## layered perovskite strontium orthotitanate
revPBE results
remark: the highest of several in any direction
longitudinal optical phonon frequency at the Γ point: 665 cm⁻¹

## ZnWO4 (P2/c)
PBE+U results
remark: the highest of several in any direction
longitudinal optical phonon frequency at the Γ point: 859 cm⁻¹